DFT results

r²SCAN+rVV10 gives AlMe2(OiPr) adsorbed on β-Si3N4(0001) with 6.0 OH and 6.0 NH per nm² (0.67 intact molecules per nm²) (remark: the surface is metastable, as it has a lower form) a shortest bond from adsorbate Al to surface O of 1.91 Å, a shortest hydrogen bond (O-H···O, from the surface's H to the acceptor) of 1.68 Å, a largest change in Al-O bond length on adsorption of 0.125 Å, a largest change in C-O bond length on adsorption of 0.039 Å and a largest change in Al-C bond length on adsorption of 0.018 Å. ωB97M-V//ωB97X-D3(BJ) predicts that the gas-phase dissociation BH3(PMe3) → BH3 + PMe3 (remark: not checked against measurements) has a bond dissociation energy at 0 K of 1.63 eV. r²SCAN+rVV10 gives an O vacancy near the interface of amorphous La2O3 on amorphous SiO2 (0.5 Å into the amorphous La2O3 from interface 1, total charge 0, reaction: the O vacancy + H2 → 2 H on its cations) (remark: one path at one site in one model; not checked against measurements) an energy of the initial state relative to the neutral site alone and H2 in the gas of 0.32 eV, an energy of the transition state relative to the neutral site alone and H2 in the gas of 0.45 eV and an energy of the final state relative to the neutral site alone and H2 in the gas of -0.59 eV. r²SCAN+rVV10 gives the etch step (*Si)SiBr3 → *SiBr + SiBr2(g) (SiBr2 leaving) on Si(111) whose top-layer Si atoms each carry one H (A = 1.15 nm² per surface cell) (remark: this method missed its lab check on barriers) an activation barrier of 1.72 eV, a reverse barrier (from the adsorbed products) of 0.25 eV and an overall barrier (largest rise from any state to a later one, desorption included) of 1.80 eV. LC-ωPBE-D3(BJ)/SMD//B3LYP-D4 gives the Si–O bond-breaking reaction with two HF in aqueous etching of SiO2, modeled by the Si(OH)2F-OSiH3 cluster (3 additional explicit water molecules, 1 M preassociated etchant, associative pathway) (remark: this method missed its lab check; the change with temperature is unreliable) a log10 of the Eyring rate per bond in s⁻¹ (80 °C, 1 mol/L of preassociated etchant) of 3.4. HSE06 on r²SCAN geometries predicts that an In atom (neighbours O at 2.02, 2.02, 2.07 and 2.09 Å; nearest metal Ga at 3.37 Å; 5.76 Å from the defect) at interstitial H (charge 0; as a hydroxyl; nearest metals Ga at 2.1 Å, Ga at 2.4 Å, In at 2.7 Å, Ga at 2.7 Å and Ga at 3.3 Å) in amorphous In-Ga oxide (In:Ga = 1:5) (remark: a learned potential made the glass; this form is never the stable one in HSE06) has a net s spin on the atom (in its PAW sphere) of 0.001 electrons, a net p spin on the atom (in its PAW sphere) of 0.000 electrons and a net d spin on the atom (in its PAW sphere) of 0.000 electrons. rev-vdW-DF2//r²SCAN+rVV10 predicts that the reaction O-H* + Hf(NMe2)4 → O-Hf(NMe2)3* + HNMe2 (Hf(NMe2)4 = tetrakis(dimethylamido)hafnium) at a full inhibitor layer of acetic acid (bound by AcOH + OH* → C2H3O2* + H2O; 5.4 per nm²), less one molecule per cell, on amorphous Al2O3 film surface with an areal OH density of 7.2/nm² (slab cell with a surface area of 1.11 nm²) (remark: not checked against measurements; one patch of a glass that a learned potential made; the reference layer relaxed to a lower form; the slab has a lower form) has a reaction energy (from the separated reactants to the separated products) of 0.44 eV. r²SCAN+rVV10 gives a free-standing (101) film of 5 cation layers cut from tetragonal (P42/nmc) Hf0.5Zr0.5O2 (indexed on a 3.6 × 3.6 × 5.2 Å cell, Hf and Zr in alternate planes, with 1 × (O replaced by 2 Cl) on each face per 45 Å² cell) (remark: not checked against measurements) a mean bond length of Cl bound to 1 cation (at the surface) of 2.40 Å, a mean Bader charge of Cl bound to 1 cation (at the surface) of -0.64 e, a mean bond length of Cl bound to 3 cations (at the surface) of 2.78 Å, a mean Bader charge of Cl bound to 3 cations (at the surface) of -0.70 e, a mean bond length of O bound to 3 cations (at the surface) of 2.15 Å and a mean Bader charge of O bound to 3 cations (at the surface) of -1.33 e. PBEsol gives a Ta dopant on a Ti site in rock-salt titanium(IV) carbide (remark: not checked against measurements) a relaxation volume of 2.4 Å³, a slope of the formation energy with tensile biaxial strain in the (001) plane of -61 meV/% and a slope of the formation energy with tensile strain under uniaxial stress along [100] of -25 meV/%. DD-PBE0 on r²SCAN geometries predicts that amorphous Si3N4 with one added Bi atom (total charge +2, EF halfway between the band edges, sample mean over cells with the metal at each cell's lowest-energy site) (remark: not checked against measurements; a learned potential made the glass; the guest binds to a flaw of the glass in some cells) has a solution energy (against a free Bi atom) of 1.72 eV. HSE06-D3//r²SCAN+rVV10 gives AlMe3 adsorbed on GaAs(110), with one OH on each top Ga and one H on each top As (coverage 0.74 per nm², reacted: split into AlC2H7O (with OH from the surface, unbound) and CH3 (on Ga), 1 Al-C bond opened) (remark: not checked against measurements; counts from the monomer, though the vapour can be largely dimers; the surface is metastable, as it has a lower form; other products may be lower) a reactive adsorption energy from the gas (negative if exothermic) of -2.23 eV. ωB97M-V/SMD//B3LYP-D4 predicts that the second intermediate formed during Si–N scission of the Si3N4 model cluster Si(NH2)F2-N(SiH3)2 by OH⁻ in water (3 further explicit waters, etchant at 1 mol/L, associative path; at this point: adduct) has a Si-N Wiberg bond order (bond to the leaving group) of 0.70, an intrinsic atomic orbital charge on the central Si of 1.89 e, an intrinsic atomic orbital charge on the leaving N of -1.34 e and a Si-O Wiberg bond order (new bond) of 0.79.